Computed values

Formula	System	Theory	Remark	log10 of the unblocked reaction probability per gas-surface encounter at 300 °C (no blocking by the layer)
reaction Mo(PhEt)2* → Mo(cyclo[C(CHCH3)CHCHCHCHCH])(PhEt)* + H* on Mo(110) precovered with 9.1 H per nm²	1.75 nm² cell, PhEt: ethylbenzene	harmonic transition-state theory on optB88-vdW//rev-vdW-DF2	the same calculation in rev-vdW-DF2 missed its lab check on clean surfaces' barriers; any barrier to entering the layer is left out; may be too fast, as any rise to the separated fragments isn't counted	0.0
reaction Ru(EtCp)(dmpd)* → Ru(cyclo[C(CHCH3)CHCHCHCH])(dmpd)* + H* on Ru(0001) precovered with 0.6 dmpd per nm²	1.59 nm² cell, dmpd: 2,4-dimethylpentadienyl	harmonic transition-state theory on optB88-vdW//rev-vdW-DF2	the same calculation in rev-vdW-DF2 missed its lab check on clean surfaces' barriers; any barrier to entering the layer is left out; may be too fast, as any rise to the separated fragments isn't counted	0.0